Calculated properties

Task: estimate the PBEsol on r2SCAN geometries result for vacancy-mediated migration of W in cubic Al3Sc (scandium trialuminide) in No. 221 (Al-site species + V_Al pair, chemical-potential range cut off by elemental precipitation or spontaneous vacancies, stability against other compounds not imposed) (remark: the same calculation in r2SCAN missed its lab check; diffusion in real samples may be far faster).
Answer: Al-rich activation energy for diffusion via equilibrium vacancies 3.63 eV and Sc-rich activation energy for diffusion via equilibrium vacancies 3.00 eV

Q: What does r2SCAN ΔSCF give for an O atom (neighbours Ga at 1.84 Å (which has 3 O), Zn at 1.84 Å (3 O), In at 2.07 Å (5 O); 2.57 Å from the defect) at an O vacancy holding one H (charge +1; as H on metal; the missing O was bonded to 1 Ga and 3 Zn; nearest metals Ga at 1.7 Å, Zn at 2.0 Å, Zn at 2.3 Å, Zn at 2.6 Å and Ga at 3.8 Å) in low-density amorphous InGaZnO4 (4.75 g/cm³) (remark: not checked against measurements; a learned potential made the glass; without the cell's charged background, about 0.2 eV higher per unit of positive charge)?
A: The O 1s BE shift vs. mean O BE of the defect-free film is 0.23 eV.

Q: What does ωB97M-V//PBE0-D3(BJ) give for the gas-phase reaction AlBr3(C2H4) → AlBr3 + C2H4 (remark: this method missed its lab check)?
A: The bond dissociation enthalpy at 298 K is 51.7 kJ mol⁻¹, the reaction Gibbs free energy at 298 K and 1 bar is 12 kJ mol⁻¹, the reaction Gibbs free energy at 500 K and 1 bar is -17 kJ mol⁻¹ and the reaction Gibbs free energy at 700 K and 1 bar is -45 kJ mol⁻¹.

Task: estimate the DFT-r2SCAN result for InP:Te (F-43m, N_Te = 6.1×10²⁰ cm⁻³, 3.12% of P sites) (periodically arranged neutral dopants, cell fixed to the undoped r2SCAN+rVV10 one) (remark: not checked against measurements).
Answer: (EF − E_CBM)_SOC − (EF − E_CBM)_noSOC for the rigid-band pristine host with the same number of electrons -0.003 eV

Task: estimate the scalar-relativistic ωB97M-V result for the Na–Au pair (neutral atoms, isolated) (lowest potential curve found, separated-atom asymptote set to zero) (remark: not checked against measurements).
Answer: V(r = 2 Å) -0.597 eV and V(r = 2.2 Å) -1.701 eV

Q: What does HISS give for Na on Hf's site in monoclinic HfO2 in P21/c (net spin 1 μB at charge -2 and 0 μB at charge -3) (remark: one charge is never the lowest (negative U); this method missed its lab check)?
A: The ε(2-/3-) − Ev is 1.93 eV and the Ec − ε(2-/3-) is 4.65 eV.

Q: What does LAK on r2SCAN geometries give for an O atom (bonded to 1 In, 1 Ga and 2 Zn; 3.59 Å from the defect) at interstitial H (charge -1; as H on metal; nearest metals Zn at 1.7 Å, Ga at 1.7 Å, Zn at 2.9 Å, Zn at 3.0 Å and In at 3.3 Å) in amorphous mixed oxide of indium, gallium and zinc in the atomic proportions 1:1:2 (remark: such values missed their lab check; a learned potential made the glass; usually not the lowest form at this charge; includes a lasting rearrangement of the glass)?
A: The ¹⁷O NMR quadrupolar coupling parameter C_Q is -1.42 MHz.

Task: estimate the DFT-r2SCAN result for the hcp Ru(0001) / about 10 Å of melt-quenched Ti3SiN4 / hcp Ru(0001) junction (the lowest in energy of 3 small samples, listed from the bottom up, close-packed rows parallel) (remark: a learned potential made the glass).
Answer: net charge per unit area of the bottom Ru from Bader analysis -2.8 e/nm², electrons lost per unit area by the Ti3SiN4 (Bader analysis, negative if gained) 5.6 e/nm² and upper ruthenium net Bader charge per unit area -2.8 e/nm²

Q: What does DFT-r2SCAN give for interstitial H near the interface of SiO2 on Si(001) under 1.5% biaxial tension (0.4 Å into the amorphous SiO2 from interface 1, bonded to 1 Si at charge +1, bonded to 1 H at charge -1, Fermi level at the VBM of Si, against H2 molecules) (remark: one site in one model; the defect moves or rebonds away from this site; not converged with the cell's size; its depth differs with its charge; not checked against measurements)?
A: The formation energy, charge state -1 is 1.58 eV.

Q: What does r2SCAN+rVV10 give for an isolated Cu adatom on Al(111)?
A: The nearest-neighbor Al distance at the lowest-energy site is 2.38 Å, the height above the topmost atom of the clean surface at the most stable adsorption site is 1.67 Å, the adatom spin moment magnitude (Hirshfeld) at the preferred adsorption site is 0.00 μ_B and the ΔE_hcp-fcc is 0.002 eV.

Task: estimate the PBEsol on rescaled r2SCAN geometries result for a free-standing 1.78 nm thick (111) film of Ir in Fm-3m (8 atomic layers, with 7.8 N atoms/nm² adsorbed in an ordered layer on the top face) (remark: this method missed its lab check on elements' work functions).
Answer: WF (avg. of top and bottom faces) 5.94 eV

Q: What does r2SCAN+rVV10 give for a single Ru adatom on Ru(0001), with a full layer of H in fcc hollows (with any surface reaction taken into account) (remark: this method missed its lab check; it reacts with the surface, and a lower structure may well be missing)?
A: The binding energy relative to the free atom (positive = bound) is 3.89 eV.

Q: What does ωB97X-D3(BJ) give for gaseous Si(SiH3)2⁺ (doublet, cation of: bis(silyl)silicon)?
A: The Si-Si distance (center to ligand) is 2.365 Å and the Si-Si-Si angle (at the central atom) is 125 degrees.

Task: estimate the BEEF-vdW on rescaled rev-vdW-DF2 geometries result for inward hopping of H at the Mo (110) facet (H areal density 1.8 nm⁻², from the energetically preferred site in the top 2.15 Å to that 2.15–4.3 Å below the surface).
Answer: overall barrier height excluding zero-point energy 0.23 eV

Q: What does ωB97M-V//ωB97X-D3(BJ) give for the gas-phase dissociation BMeCl2 → BMeCl + Cl (remark: not checked against measurements)?
A: The bond dissociation energy at 0 K is 5.29 eV.

Task: estimate the DFT-r2SCAN result for H-decorated O vacancy near the interface of amorphous Al2O3 on amorphous In3GaZn2O8 (0.4 Å from interface 1 on the amorphous Al2O3 side) (remark: one site in one model; shallow levels aren't counted; the passivant doesn't stay bonded at the defect; includes a wider rearrangement of the stack; its depth differs with its charge).
Answer: stable charge state q for any EF in the a-In3GaZn2O8 gap 3 e